Computed values

crystal  space group  system  theory  result
orthorhombic AgPS  Pnma, #62  at a pressure of 3 GPa  DFT (PBEsol)  softest optical mode frequency at q = 0 (negative if unstable) -39.73 cm⁻¹
monoclinic Na2MoO2Se2  C2/c, #15  -  r2SCAN meta-GGA  softest optical mode frequency at q = 0 (negative if unstable) 33.25 cm⁻¹; relative permittivity εr (electronic contribution, averaged over directions) 4.024; orientationally averaged refractive index in the long-wavelength limit 2.006
Cd5S2Se3  R3m  +1% biaxial strain in the (0001) plane, other dimensions held  DFT (PBEsol)  softest optical mode frequency at q = 0 (negative if unstable) 25.74 cm⁻¹
CdI2-type SiS2  P-3m1, #164  +1% [11-20] uniaxial strain  BEEF-vdW  softest optical mode frequency at q = 0 (negative if unstable) 223.4 cm⁻¹